crystal; space group; case; measured; functional; remark; result
MgAlHf2N4; P4/mmm; -; -; r2SCAN; -; "modulus of rigidity 180 GPa; E-modulus 434 GPa"
SrGa2Te4; Cccm; -; -; r2SCAN+rVV10; -; formation enthalpy -0.88 eV per atom
TaNb2O6; P21/c; (120) slab; -; r2SCAN; -; surface formation energy 1.53 J/m²
Li4Cr5F30; P-1; -; -; r2SCAN+U+rVV10; -; average volume per atom 11.3 Å³ per atom
GdRu15RhGe15; R3; (11-20) slab; -; r2SCAN; -; surface formation energy 1.56 J/m²
perovskite barium hafnium sulfide; -; -; -; the study of doping limits (r2SCAN, against HSE06's band edges); -; "p-type pinning energy relative to the VBM -0.29 eV; n-type pinning energy below the CBM -0.87 eV"
Na2In2SiSe6; Cc; -; -; HSE06; -; "calculated smallest direct gap 2.68 eV; bandgap calculated with spin–orbit coupling (SOC) 2.61 eV"
LiInSiTe4; P2221; -; -; r2SCAN+rVV10; -; formation enthalpy -0.45 eV per atom
FeAl8Mo7O24; Pm; -; -; r2SCANh; -; r2SCANh band gap 0.91 eV
GdBi7MnGe7Te20; Cm; -; -; r2SCAN+rVV10; -; formation enthalpy -0.27 eV per atom
lanthana; P63mc; -; La2O3 (C-form, Ia-3): optical gap 5.6 eV (film, onset of strong absorption, UV absorption edge); HSE06; -; calculated smallest direct gap 5.18 eV
KCr2Te4; R-3m; -; -; r2SCAN+rVV10; -; net spin moment 0.00 Bohr magnetons per atom
Ag2HgSiSeS3; Cm; -; -; HSE06; -; formation enthalpy -0.41 eV per atom
Ni2TaSi; P63/mmc; (21-30) surface, no spin; -; PBEsol; -; surface formation energy 2.78 J/m²
SrLa12Sn2TcO24; R-3; -; -; r2SCAN; the magnetic order is undecided; "highest magnetic moment on any atom 3.53 μ_B; magnetisation μ0M 0.08 T; min(E_non-FM) − EFM 0.0 meV per magnetic atom"
NdTa26C27; Fm-3m; -; -; r2SCAN; -; formation enthalpy -0.64 eV per atom
Si2(CN2)N2; P42/m; -; -; r2SCAN; -; net spin moment 0.00 Bohr magnetons per atom
orthorhombic SZO; Pnma; -; -; DD-r2SCANH with spin-orbit coupling; -; smallest vertical gap relative to the band gap Eg, both from DD-r2SCANH 0.03 eV
HfMnB4; Cmmm; -; -; r2SCAN; -; calculated energy band gap 0.00 eV
CaSn2Bi; Cmcm; (021) surface; -; r2SCAN+rVV10; -; surface formation energy 0.58 J/m²
ZnPd7BrF15; P1; -; -; r2SCAN0; -; calculated energy band gap 4.03 eV
PbBi2S4; R-3m; -; -; r2SCAN; -; formation enthalpy -0.48 eV per atom
cobalt ditelluride; Pbcn; -; -; r2SCAN; -; bulk modulus B 77 GPa
CoAlO3; Pna21; -; -; r2SCAN; -; clamped-ion permittivity ε∞ computed with the r2SCAN functional 6.97